Calculated properties

Crystal, Case, Theory, Remark, Result
gaseous Hf(OMe)3(OSiMe3)⁻, "doublet, anion of: trimethoxo(trimethylsiloxo)hafnium", ωB97X-D3(BJ), the ion is at best metastable, Hirshfeld charge of the hafnium atom 0.52 e; Hirshfeld charge of the least positive methoxo (OCH₃) ligand -0.35 e; highest Hirshfeld charge on a methoxy ligand -0.33 e; Hirshfeld charge of the trimethylsilanolate ligand -0.49 e; Hirshfeld spin population on the Hf atom 0.84; lowest Hirshfeld spin density on a single methoxy group 0.03
gaseous Hf(NiPr2)(OMe)3⁻, "doublet, anion of: (diisopropylamido)trimethoxohafnium", ωB97X-D3(BJ), the ion is at best metastable, Hirshfeld charge of the hafnium atom 0.49 e; q_Hirsh(NiPr₂) -0.40 e; Hirshfeld charge of the least positive methoxo (OCH₃) ligand -0.39 e; highest Hirshfeld charge on a methoxy ligand -0.34 e; Hirshfeld spin population on the Hf atom 0.69; Hirshfeld spin population on the diisopropylamido ligand 0.07
gaseous Hf(NMe2)3(O2CH), name: tris(dimethylamido)(formato)hafnium, ωB97X-D3(BJ), -, Hirshfeld charge of the hafnium atom 0.70 e; lowest Hirshfeld charge on a single dimethylamido ligand -0.17 e; most positive Hirshfeld partial charge on a single N(CH3)2 ligand -0.12 e; Hirshfeld charge of the formato ligand -0.26 e